Simulation summary

atomic S adsorbed on α-quartz SiO2(0001) with 9.7 geminal silanols per nm², coverage 0.70 per nm²; HSE06-D3//r²SCAN+rVV10 (remark: the same calculation in r2SCAN+rVV10 missed its lab check; at best metastable, as a reacted form is lower in r2SCAN+rVV10); E_ads (negative for stable adsorption) -0.56 eV
SiH3 on Si(100)-(2×1) bearing an OH–H pair on every dimer in the same-side (non-alternating) arrangement along the row, coverage 0.85 per nm², intact; HSE06-D3//r²SCAN+rVV10 (remark: not checked against measurements; at best metastable, as a reacted form is lower in r2SCAN+rVV10; a bond of the surface opens); E_ads (negative for stable adsorption) -1.00 eV
Si(OEt)4 adsorbed on fluorinated monoclinic HfO2(-111), with 18.3 F per nm², coverage 0.76 per nm², intact; ωB97M-V//r²SCAN+rVV10 (remark: not checked against measurements; the surface is metastable, as it has a lower form; a bond of the surface opens); E_ads (negative for stable adsorption) -1.83 eV
C2H2 on fluorinated α-Al2O3(0001) with 15.3 bridging F/nm², coverage 0.73 per nm², intact; HSE06-D3//r²SCAN+rVV10 (remark: not checked against measurements); E_ads (negative for stable adsorption) -0.18 eV
I atom adsorbed on Ru(0001) at a Cl precoverage of 7.9 nm⁻², 1.02 nm² cell; r²SCAN+rVV10//rev-vdW-DF2 (remark: the same calculation in rev-vdW-DF2 missed its lab check on clean surfaces); adsorption energy (negative values indicate binding) -1.93 eV; shift in adsorption energy vs. the clean surface (positive if weaker) 1.97 eV
MoO2Br2 on the (110) surface of molybdenum precovered with 14.3 zinc atoms per nm², 1.12 nm² cell; rev-vdW-DF2 (remark: this method missed its lab check on clean surfaces); adsorption energy (negative values indicate binding) -1.32 eV
HCl adsorbed on β-Si3N4(0001) with 6.0 Cl and 6.0 NH per nm², coverage 0.67 per nm², intact; r²SCAN+rVV10 (remark: not checked against measurements); E_ads (negative for stable adsorption) -0.16 eV
Rh(C2H4)2(acac) adsorbed on Rh(211) precovered with 11.2 B per nm², 1.78 nm² cell, acac: acetylacetonate; r²SCAN+rVV10//rev-vdW-DF2 (remark: the same calculation in rev-vdW-DF2 missed its lab check on clean surfaces; the slab's lower magnetic state isn't used); adsorption energy (negative values indicate binding) -3.29 eV